DFT results

Within r2SCAN+rVV10, InCl (indium(I) chloride) (space group Cmcm, orthorhombic) is found to have a percent change of axes for 1 percent of volume (a) of 0.55, a percent change of axes for 1 percent of volume (b) of 0.38 and a percent change of axes for 1 percent of volume (c) of 0.07. Within DFT-r2SCAN, Ga$_{2}$Sc (space group Imma, orthorhombic) is found to have a percent change of axes for 1 percent of volume (a) of 0.21, a percent change of axes for 1 percent of volume (b) of 0.38 and a percent change of axes for 1 percent of volume (c) of 0.41. Within r2SCAN+U, Ta$_{2}$TiO$_{6}$ (space group P4$_{2}$/mnm, tetragonal) is found to have a percent change of axes for 1 percent of volume (a) of 0.35 and a percent change of axes for 1 percent of volume (c) of 0.30. Within r2SCAN+rVV10, TiCr$_{2}$Te$_{4}$ (space group C2/m, monoclinic) is found to have a percent change of axes for 1 percent of volume (a) of 0.41, a percent change of axes for 1 percent of volume (b) of 0.31 and a percent change of axes for 1 percent of volume (c) of 0.33. Within DFT-r2SCAN, La$_{5}$Ge$_{3}$ (space group P6$_{3}$/mcm, hexagonal) is found to have a percent change of axes for 1 percent of volume (a) of 0.23 and a percent change of axes for 1 percent of volume (c) of 0.55. Al$_{4}$GaCo$_{5}$ (space group P4/mmm, tetragonal) was studied in DFT-r2SCAN, where its percent change of axes for 1 percent of volume (a) equals 0.35 and its percent change of axes for 1 percent of volume (c) equals 0.29. Within DFT-r2SCAN, dolomite calcium magnesium carbonate is found to have a percent change of axes for 1 percent of volume (a) of 0.21 and a percent change of axes for 1 percent of volume (c) of 0.58. Nb$_{3}$CaO$_{6}$ (space group Immm, orthorhombic) was studied in DFT-r2SCAN, where its percent change of axes for 1 percent of volume (a) equals 0.47, its percent change of axes for 1 percent of volume (b) equals 0.28 and its percent change of axes for 1 percent of volume (c) equals 0.25. Within r2SCAN+rVV10, MnAsSe$_{4}$ (space group C2/m, monoclinic) is found to have a percent change of axes for 1 percent of volume (a) of 0.77, a percent change of axes for 1 percent of volume (b) of 0.12 and a percent change of axes for 1 percent of volume (c) of 0.10. Within DFT-r2SCAN, FeB-type zirconium monogermanide is found to have a percent change of axes for 1 percent of volume (a) of 0.34, a percent change of axes for 1 percent of volume (b) of 0.36 and a percent change of axes for 1 percent of volume (c) of 0.30. Mg5NiO6 (space group C2/m) was studied in r2SCAN+U, where its percent change of axes for 1 percent of volume (a) equals 0.33, its percent change of axes for 1 percent of volume (b) equals 0.34 and its percent change of axes for 1 percent of volume (c) equals 0.33. Within DFT-r2SCAN, marcasite-type FeP2 (space group Pnnm) is found to have a percent change of axes for 1 percent of volume (a) of 0.23, a percent change of axes for 1 percent of volume (b) of 0.31 and a percent change of axes for 1 percent of volume (c) of 0.46. Within r2SCAN+U, Ni$_{3}$O$_{4}$ (space group Cmmm, orthorhombic) is found to have a percent change of axes for 1 percent of volume (a) of 0.44, a percent change of axes for 1 percent of volume (b) of 0.32 and a percent change of axes for 1 percent of volume (c) of 0.23. Within r2SCAN+rVV10, Bi$_{2}$Ge$_{3}$Te$_{6}$ (space group R3m, rhombohedral) is found to have a percent change of axes for 1 percent of volume (a) of 0.18 and a percent change of axes for 1 percent of volume (c) of 0.64. Within DFT-r2SCAN, AlSiP$_{3}$ (space group Pnma, orthorhombic) is found to have a percent change of axes for 1 percent of volume (a) of 0.27, a percent change of axes for 1 percent of volume (b) of 0.29 and a percent change of axes for 1 percent of volume (c) of 0.43. GaYTe$_{3}$ (space group Ama2, orthorhombic) was studied in r2SCAN+rVV10, where its percent change of axes for 1 percent of volume (a) equals 0.09, its percent change of axes for 1 percent of volume (b) equals 0.69 and its percent change of axes for 1 percent of volume (c) equals 0.21. Within DFT-r2SCAN, Fe$_{5}$Si$_{3}$ (space group P6$_{3}$/mcm, hexagonal) (remark: In frozen waves, with the same functional and other k-points, the mode nearest to the one at 12i cm⁻¹ lies at 99, so that frequency is doubtful) is found to have a percent change of axes for 1 percent of volume (a) of 0.33 and a percent change of axes for 1 percent of volume (c) of 0.34. Within DFT-r2SCAN, WNi4 (space group I4/m) is found to have a percent change of axes for 1 percent of volume (a) of 0.35 and a percent change of axes for 1 percent of volume (c) of 0.31. PtTe (space group R$\bar{3}$m, rhombohedral) was studied in r2SCAN+rVV10, where its percent change of axes for 1 percent of volume (a) equals 0.15 and its percent change of axes for 1 percent of volume (c) equals 0.69. Sc5Hf3N8 (space group R-3m) was studied in DFT-r2SCAN, where its percent change of axes for 1 percent of volume (a) equals 0.33 and its percent change of axes for 1 percent of volume (c) equals 0.33. Within DFT-r2SCAN, Cu2In2O5 (space group Pna21) is found to have a percent change of axes for 1 percent of volume (a) of 0.30, a percent change of axes for 1 percent of volume (b) of 0.46 and a percent change of axes for 1 percent of volume (c) of 0.24. Within DFT-r2SCAN, Ga$_{8}$Ag$_{3}$Er$_{3}$ (space group Immm, orthorhombic) is found to have a percent change of axes for 1 percent of volume (a) of 0.28, a percent change of axes for 1 percent of volume (b) of 0.33 and a percent change of axes for 1 percent of volume (c) of 0.39. Within DFT-r2SCAN, Co$_{11}$Y$_{3}$B$_{4}$ (space group P6/mmm, hexagonal) is found to have a percent change of axes for 1 percent of volume (a) of 0.35 and a percent change of axes for 1 percent of volume (c) of 0.31. LaCoIn5 (space group P4/mmm) was studied in DFT-r2SCAN, where its percent change of axes for 1 percent of volume (a) equals 0.35 and its percent change of axes for 1 percent of volume (c) equals 0.30. O$_8$P$_2$SrTi (space group C2/c, No. 15) was studied in DFT-r2SCAN, where its percent change of axes for 1 percent of volume (a) equals 0.58, its percent change of axes for 1 percent of volume (b) equals 0.06 and its percent change of axes for 1 percent of volume (c) equals 0.46. TiHf$_{4}$C$_{5}$ (space group I4/m, tetragonal) was studied in DFT-r2SCAN, where its percent change of axes for 1 percent of volume (a) equals 0.33 and its percent change of axes for 1 percent of volume (c) equals 0.34. Within DFT-r2SCAN, Zr2Cd (space group I4/mmm) is found to have a percent change of axes for 1 percent of volume (a) of 0.36 and a percent change of axes for 1 percent of volume (c) of 0.27. AgBa (space group Pnma, orthorhombic) was studied in DFT-r2SCAN, where its percent change of axes for 1 percent of volume (a) equals 0.32, its percent change of axes for 1 percent of volume (b) equals 0.21 and its percent change of axes for 1 percent of volume (c) equals 0.47. Within DFT-r2SCAN, CuAl3P2Se2 (space group P-4m2) is found to have a percent change of axes for 1 percent of volume (a) of 0.32 and a percent change of axes for 1 percent of volume (c) of 0.36. Within DFT-r2SCAN, GaAlN2 (space group P3m1) is found to have a percent change of axes for 1 percent of volume (a) of 0.33 and a percent change of axes for 1 percent of volume (c) of 0.34. TiP2 (space group Pnma) was studied in DFT-r2SCAN, where its percent change of axes for 1 percent of volume (a) equals 0.38, its percent change of axes for 1 percent of volume (b) equals 0.35 and its percent change of axes for 1 percent of volume (c) equals 0.27. FeTa$_{2}$B$_{2}$ (space group P4/mbm, tetragonal) was studied in DFT-r2SCAN, where its percent change of axes for 1 percent of volume (a) equals 0.36 and its percent change of axes for 1 percent of volume (c) equals 0.29.